AgMn3I8 (C2/m) was studied in r2SCAN+U+rVV10, where its orbital-resolved DOS at E_F for Ag 4d (eV⁻¹ per Ag atom) equals 0.61, its orbital-resolved DOS at E_F for Mn 3d (eV⁻¹ per Mn atom) equals 0.034 and its orbital-resolved DOS at E_F for I 5p (eV⁻¹ per I atom) equals 0.45.
CsIrPbH6 (P3m1) was studied in DFT-r2SCAN, where its in-plane electron effective mass m*_ab equals 0.71 m0 and its electron mass parallel to the c-axis equals 3.6 m0.
Within r2SCAN+rVV10, Hg2ZnTe3 (Cc) is found to have an elastic constant C11 of 72.8 GPa, an elastic constant C12 of 35.2 GPa, an elastic constant C13 of 29.9 GPa, an elastic constant C22 of 73.8 GPa, an elastic constant C23 of 30.1 GPa and an elastic constant C33 of 77.4 GPa.
Within r2SCAN+rVV10, AgTeS2O8 (C2/m) is found to have a V/N of 13.8 Å³/atom.
Within DFT-r2SCAN, Sc2(SO3)3 (P63/m) is found to have a B_0 of 18 GPa.
Co2MnS4 (Fd-3m) was studied in DFT-r2SCAN, where its electron effective mass equals 1.00 m0.
ordered ScMg0.5Zn1.5 (P-3m1) was studied in DFT-r2SCAN, where its average atomic basin volume of scandium from Bader analysis equals 12.3 Å³, its average atomic basin volume of magnesium from Bader analysis equals 6.3 Å³ and its average atomic basin volume of zinc from Bader analysis equals 25.4 Å³.
antiperovskite Y3InC was studied in DFT-r2SCAN, where its E_F-referenced center of mass of the occupied C 2p partial DOS equals -1.93 eV.
Within DFT-r2SCAN, Ti2Au3 (P4/nmm) is found to have an average atomic basin volume of titanium from Bader analysis of 11.2 Å³ and an average atomic basin volume of gold from Bader analysis of 20.6 Å³.
Ba2Pd2In (Fdd2) was studied in DFT-r2SCAN, where its occupation n_5p per Ba atom equals 6.0, its E_F-referenced center of mass of the occupied Ba 5p partial DOS equals -13.95 eV, its occupation n_4d per Pd atom equals 9.6, its E_F-referenced center of mass of the occupied Pd 4d partial DOS equals -2.68 eV, its occupation n_5s per In atom equals 1.5 and its E_F-referenced center of mass of the occupied In 5s partial DOS equals -5.51 eV.
CsScGeSe3 (P2_1/m) was studied in r2SCAN+rVV10, where its density-of-states mass of conduction electrons equals 0.93 m0, its effective density of states in the conduction band at 300 K equals 2.2e+19 cm^-3, its energy separation to the next conduction band equals 0.27 eV, its effective hole mass equals 1.0 m0, its hole DOS mass m_dh equals 2.4 m0 and its effective valence band density of states (300 K) equals 9.2e+19 cm^-3.
Within r2SCAN+rVV10, NbTe4 (P4/mcc) is found to have an unscreened free-carrier plasma energy ħω_p of 2.36 eV, a smallest principal Drude plasma energy ħω_p of 1.93 eV, an energy of the lowest plasmon mode of 0.84 eV, a width of the transparency window above the plasmon of 0.16 eV, a solar-weighted absorptance of an optically thick sample of 56 % and a T_vis of a 10 nm film of 26 %.